Calculated properties

CuNi3 (space group Imm2, No. 44) | r²SCAN | ΔHf 0.06 eV per atom
AlCuSTe (space group Cc, No. 9), As_Te defect, site fraction 1/10 | HSE (remark: doubtful: it includes the strain energy of another functional's geometry) | substitution energy 1.18 eV
Ga5FeRu4 (space group P4/mmm, No. 123), (110) surface, 8.4 Å thick | r²SCAN (remark: doubtful) | work function φ 4.73 eV
RhSr2BaO5 (space group Immm, No. 71), (010) surface, 5.9 Å thick | HSE | highest spin moment of any atom 0.503 μ_B
W2NCl8 (space group P-1), O substituting for N, 1 in 4 | r²SCAN | D(E) averaged from about 0.4 eV below to about 0.4 eV above EF 0.519 states/eV per atom
Bi2SnBa2 (space group Immm, No. 71), (010) surface, 11.1 Å thick | PET-OMat-S (machine-learned potential) | surface energy σ 0.33 J/m²
AgAuZr2 (space group I4/mmm, No. 139), Cd_Au defect, site fraction 1/8 | HSE | substitution energy 0.78 eV
hexagonal Fe3Ge, Mn_Fe defect, site fraction 1/18 | GGA-PBEsol | D(E) averaged from about 0.4 eV below to about 0.4 eV above EF 0.884 states/eV per atom | spin polarisation of the electronic states near the Fermi level -14.69 % | net spin magnetization integrated over the cell 36.39 μ_B | highest spin moment of any atom 2.143 μ_B
B3P2Sb (space group P3m1, No. 156), neutral Va_P defect (site 4 of 4), 48-atom cell, chemical potentials of the pure elements | GGA-PBEsol (remark: doubtful: the cell, or its vacuum, may be too small for this result) | formation energy 4.16 eV
Mn3Al2B2 (space group Cmmm), neutral Al-on-Mn antisite (6-fold site), 35-atom cell, from the pure elements | GGA-PBEsol | formation energy 2.23 eV
Ti4Ge2AlPb (space group P2/m, No. 10) | HSE12 | computed Eg 0.00 eV
AgSc3Mg4 (space group P4/mmm, No. 123), Cd_Sc defect (14-fold site), site fraction 1/12 | HSE | substitution energy -0.10 eV
Ga5NPAs3 (space group Imm2, No. 44) | optPBE-vdW (remark: doubtful: the gap is so narrow that the bands may be crossed or inverted) | computed smallest valence-to-conduction band gap at the same k-point 0.091 eV
Zn4AgAu3 (space group R-3m, No. 166) | r²SCAN | D(E) averaged from about 0.2 eV below to about 0.2 eV above EF 0.230 states/eV per atom
ZnO (space group Pnma, No. 62), (001) surface, 7.8 Å thick | HSEsol | ionisation energy 6.32 eV; vs measured: ZnO (P63mc): ionisation energy = 7.82 eV (photoemission threshold)
ReMoSe4 (space group Pmmn, No. 59), 2D form, 2-layer-thick film | r2SCAN+D3(BJ) | avg. NN distance rNN 2.502 angstrom | height difference Δz between the highest and lowest atoms 10.02 angstrom | mean layer spacing 6.520 angstrom